First-principles data

Formula & Symmetry & System & Method & Result \\
\hline
monoclinic Ga6N3As2Sb & Cm & Fe_Ga defect (site 4 of 6), site fraction 1/18 & GGA-PBEsol & length of lattice vector a 12.03 Å; lattice parameter b 3.536 Å; unit cell dimension c 10.47 Å; average of the 2 shortest interatomic distances from the doping site 2.030 Å; relative variation of the volume per atom -1.437 % \\
Pt4S5Te3 & Pm & - & r²SCAN+D3(BJ) & length of lattice vector a 6.448 Å; lattice parameter b 3.739 Å; unit cell dimension c 10.40 Å; density 8.770 g/cm³; mean nearest-neighbour (NN) spacing 2.466 Å; angle β between the conventional lattice vectors a and c 91.50 deg \\
perovskite SnSrO3 & Pnma & Bi_Sn defect, site fraction 1/8 & r²SCAN & length of lattice vector a 5.783 Å; lattice parameter b 8.148 Å; unit cell dimension c 5.759 Å; average of the 6 shortest interatomic distances from the doping site 2.180 Å; relative variation of the volume per atom 2.357 % \\
Hf5NbN6 & R32 & Sn substituting for Hf (site 2 of 2), 20% Sn & r²SCAN & length of lattice vector a 5.528 Å; unit cell dimension c 16.52 Å; average of the 6 shortest interatomic distances from the doping site 2.477 Å; relative variation of the volume per atom 6.110 % \\
rhombohedral Hf2Mg3 & R-3m & - & r²SCAN & length of lattice vector a 3.195 Å; unit cell dimension c 38.44 Å \\
rhombohedral Zr5Sc3N8 & R-3m & As_N defect (next to 3 Sc and 3 Zr), site fraction 1/16 & r²SCAN & length of lattice vector a 6.521 Å; unit cell dimension c 15.99 Å; average of the 6 shortest interatomic distances from the doping site 2.475 Å; relative variation of the volume per atom 4.050 % \\
CdZnSe2 & R3m & - & r²SCAN & length of lattice vector a 4.157 Å; unit cell dimension c 41.25 Å; density 5.418 g/cm³; mean nearest-neighbour (NN) spacing 2.519 Å; shortest interatomic distance 2.442 Å \\
monoclinic ordered K1.5Na0.5AuBi & Pm & Ag_Au defect, doped with 25% silver & HSE & length of lattice vector a 6.411 Å; lattice parameter b 6.369 Å; unit cell dimension c 6.869 Å; average of the 2 shortest interatomic distances from the doping site 2.784 Å; relative variation of the volume per atom 0.120 % \\